DFT results

Mn substituting for Si at the coincidence interface of tetragonal MoSi2(110) with Ti-terminated TiN(111), one solute atom per 0.71 nm², matched at 4:9 surface cells, rotated by 0.1°, TiN strained by 0.9% and 0.6% by DFT-PBEsol (remark: not checked against measurements; an idealized interface, with no sites tried inside the TiN) → solute binding energy at the most stable site relative to a substitutional site in bulk MoSi2, negative if bound -0.68 eV